Calculated properties

| Compound | Space group | Functional | Result |
|---|---|---|---|
| HfN4NbV2 | P4/mmm | r²SCAN | formation energy from the elements -1.43 eV atom⁻¹ |
| Co2GaIr2MgTi2 | P-4m2 | PET-OMat-S (machine-learned potential) | elastic stiffness constant C44 99.33 GPa; Poisson's ratio (Voigt–Reuss–Hill average) 0.335; polycrystalline longitudinal sound velocity 5.096 km s⁻¹; transverse acoustic velocity v_T in polycrystalline form 2.538 km s⁻¹; θ_D from elastic constants 353.0 K |
| In2Se5Sr2 | Ima2 | GW (G0W0 from r2SCAN) | computed bandgap 0.97 eV |
| AlBaFO4Sr2 | I4/mcm | HSE | unit-cell edge length a 6.902 Å; cell parameter along the c axis 11.20 Å; theoretical density 5.261 g/cc; mean nearest-neighbour distance 2.139 Å; shortest F nearest-neighbour distance 2.565 Å; distance from fluorine to the furthest atom in its first coordination sphere 3.136 Å |
| Sn6CuTe2 | P-62m | PET-MAD-S 1.6 (machine-learned potential) | frequency of the lowest Γ-point optical mode (negative values denote imaginary frequencies) -56.63 1/cm |
| RuTa3 | Pm-3n | PET-OMat-S (machine-learned potential) | polycrystalline longitudinal sound velocity 4.589 km s⁻¹; transverse acoustic velocity v_T in polycrystalline form 2.332 km s⁻¹; θ_D from elastic constants 301.3 K |
| CrGaIr | P3m1 | HSE | frequency of the lowest Γ-point optical mode (negative values denote imaginary frequencies) 96.26 1/cm |
| Mg2N4SnZr | P2/m | r2SCANh | computed bandgap 2.66 eV |